Computed values

formula; symmetry; system; functional; harmonic mean of the directional hole effective masses [mₑ]
Br1 Pb1 S2 Sb1; C2/m; +2% uniaxial strain along [100]; DFT (PBE); 0.980
Ca1 Li2 O7 Ta2; I4/mmm; -; r2SCAN meta-GGA; 1.609
Ge1 O4 Sn1; Cmmm; -; r2SCAN meta-GGA; 1.380
O1 Sn1; Pmn2_1; -; r²SCAN+rVV10; 0.727